Within r²SCAN on HSE06 geometries, Se on O's site in monoclinic HfO2 (P21/c) (charge +3, spin 1/2, on the O site with 3 Hf at a mean 2.08 Å, about C1 symmetry, nucleus: O with 1 Se at 1.98 Å and 3 Hf at 2.13 to 2.24 Å, 1.98 Å from the atom with the most spin) (remark: this charge is never the stable one; in a test radical the isotropic part was over 25% off the all-electron value) is found to have a Fermi contact hyperfine coupling a_iso of ¹⁷O of -28.3 MHz and a ¹⁷O anisotropic HFCC A_aniso (A∥ = A_iso + 2A_aniso) of -15.4 MHz.
The Ta_Hf–Y_Hf center in hafnium zirconate (Pc) (polar orthorhombic phase, Hf and Zr in alternate (001) planes, charge +1, spin 1/2, about C1 symmetry, nucleus: O with 1 Hf at 2.03 Å, 1 Zr at 2.14 Å, 1 O at 2.33 Å and 1 Y at 2.42 Å, 2.33 Å from the atom with the most spin) was studied in HSE06 (remark: a lower, rearranged state exists), where its Fermi contact hyperfine coupling a_iso of ¹⁷O equals -43.3 MHz, its ¹⁷O anisotropic HFCC A_aniso (A∥ = A_iso + 2A_aniso) equals -61.0 MHz, its CQ(¹⁷O) equals -6.26 MHz, its nuclear quadrupole coupling asymmetry η equals 0.45, its net unpaired spin inside the atomic Voronoi polyhedron equals 0.380 electrons and its s-projected spin magnetization within the atom's PAW sphere equals 0.008 electrons.
Within r²SCAN on HSE06 geometries, Ge on Si's site next to Zr on Si's site in α-quartz SiO2 (P3221) (charge -1, spin 1/2, about C1 symmetry, nucleus: O with 1 Si at 1.59 Å and 1 Ge at 1.81 Å, 1.81 Å from the atom with the most spin) (remark: a lower, rearranged state exists; in a test radical the isotropic part was over 25% off the all-electron value) is found to have a Fermi contact hyperfine coupling a_iso of ¹⁷O of -52.2 MHz and a ¹⁷O anisotropic HFCC A_aniso (A∥ = A_iso + 2A_aniso) of -7.19 MHz.
Within r²SCAN on HSE06 geometries, the P_Si–Ti_Hf center in zircon-type hafnium(IV) silicate (charge -3, spin 1, about C1 symmetry, nucleus: O with 1 Si at 1.60 Å, 1 Ti at 2.10 Å and 1 Hf at 2.13 Å, 2.1 Å from the atom with the most spin) (remark: in a test radical the isotropic part was over 25% off the all-electron value) is found to have a Fermi contact hyperfine coupling a_iso of ¹⁷O of 2.61 MHz and a ¹⁷O anisotropic HFCC A_aniso (A∥ = A_iso + 2A_aniso) of -0.04 MHz.
Within r²SCAN on HSE06 geometries, the Ca_Al–La_Al center in alpha-aluminium oxide (charge 0, spin 1/2, about C1 symmetry, nucleus: O with 3 Al at 1.86 to 1.96 Å and 1 Ca at 2.47 Å, with the most spin) (remark: in a test radical the isotropic part was over 25% off the all-electron value) is found to have a Fermi contact hyperfine coupling a_iso of ¹⁷O of -77.2 MHz and a ¹⁷O anisotropic HFCC A_aniso (A∥ = A_iso + 2A_aniso) of -70.5 MHz.
The point defect Ag_Zr in monoclinic zirconium oxide (P2_1/c) (charge -2, spin 1/2, about C1 symmetry, nucleus: O with 2 Zr at 1.99 to 2.08 Å and 1 Ag at 2.07 Å, 2.07 Å from the atom with the most spin) was studied in PBEsol on HSE06 geometries, where its Fermi contact hyperfine coupling a_iso of ¹⁷O equals -48.5 MHz, its ¹⁷O anisotropic HFCC A_aniso (A∥ = A_iso + 2A_aniso) equals -21.2 MHz, its CQ(¹⁷O) equals -3.08 MHz and its net unpaired spin inside the atomic Voronoi polyhedron equals 0.136 electrons.
Ga on Mg's site next to N on O's site in MgO (Fm-3m) (charge -1, spin 1/2, about C4v symmetry, nucleus: O with 5 Mg at 2.02 to 2.11 Å and 1 Ga at 2.22 Å, 2.22 Å from the atom with the most spin, mean of 4 alike) was studied in DD-PBE0 on HSE06 geometries (remark: this charge is never the stable one), where its Fermi contact hyperfine coupling a_iso of ¹⁷O equals -104 MHz, its ¹⁷O anisotropic HFCC A_aniso (A∥ = A_iso + 2A_aniso) equals -9.20 MHz, its CQ(¹⁷O) equals -0.48 MHz and its net unpaired spin inside the atomic Voronoi polyhedron equals 0.066 electrons.